Computed values

[Boltzmann equation in r2SCAN] orthorhombic perovskite strontium zirconate (Pnma, #62): Wigner coherence term as a fraction of the total lattice thermal conductivity at 600 K (r2SCAN, Boltzmann transport) = 34.39 %, ratio of κL in the most conductive direction to that in the least conductive at 600 K (Boltzmann transport, r²SCAN) = 1.03, lowest directional κL at 600 K (r2SCAN, phonon BTE) = 2.17 W/mK, average phonon linewidth-to-frequency ratio at 600 K from the Boltzmann transport equation with r2SCAN = 7.27 %, Tr(κL)/3 (r2SCAN, T = 600 K) = 2.2 W/mK
[Boltzmann equation in r2SCAN] calcium-ferrite-type CaGa2O4 (Pnma): Wigner coherence term as a fraction of the total lattice thermal conductivity at 600 K (r2SCAN, Boltzmann transport) = 23.30 %, ratio of κL in the most conductive direction to that in the least conductive at 600 K (Boltzmann transport, r²SCAN) = 1.55, lowest directional κL at 600 K (r2SCAN, phonon BTE) = 3.43 W/mK, average phonon linewidth-to-frequency ratio at 600 K from the Boltzmann transport equation with r2SCAN = 4.87 %, Tr(κL)/3 (r2SCAN, T = 600 K) = 4.08 W/mK